Calculated properties

compound & functional & remark & E$_{act}$ vs. separately adsorbed reactants [eV] \\
\hline
reaction CH$_{2}$C(C)C(C)CHO* + O* → CH$_{2}$C(C)C(C)CO* + OH* on the Ru(0001) surface & rev-vdW-DF2 & this method missed its lab check & 1.75 \\
the reaction CH3N(CH3)CH2CHN(CH3)CH3* + O* → CH3N(CH3)CH2CN(CH3)CH3* + OH* on Ni(111) & rev-vdW-DF2 & this method missed its lab check & 1.27 \\